First-principles data

r2SCAN+rVV10 run on SiO2(101) (α-cristobalite, 4.9 F/nm²), etch step (*O)2SiF2 + CHF3(g) → (*O)SiF3 + *OCHF2 (CHF3 breaking the Si-O back bond; once the site has reacted with 1 HF), 1.63 nm² surface cell (remark: this method missed its lab check on barriers) finished: reaction barrier measured from the adsorbed initial state = 2.66 eV, ΔE_TS vs. isolated reactants = 2.37 eV, E_a (reverse) = 2.35 eV, overall activation energy (maximum energy increase from any state to any subsequent state) = 2.66 eV
rev-vdW-DF2//r2SCAN+rVV10 run on otherwise chlorine-terminated Si(001)-2×1 surface, reaction SiH3Cl(g) → SiH2Cl* + H* (dissociative adsorption) at the two atoms of one dimer (bare Si and bare Si), 2.36 nm² supercell (remark: r2SCAN+rVV10 missed its lab check on barriers) finished: ΔE‡ relative to the adsorbed reactants = 0.20 eV, ΔE_TS (vs. separated reactants) = -0.45 eV, E_a (reverse) = 1.82 eV